First-principles data

Task: estimate the optB86b-vdW result for In3AlO6 [R3].
Answer: average electron effective mass 0.20 m₀

Q: What does r²SCAN give for δ-WN ((0001) biaxial strain, ε = +3%)?
A: The near-Fermi-level density of states (DOS, window half-width ≈ 0.2 eV) is 0.515 states/eV per atom and the average v_F is 6.846 10⁵ m/s.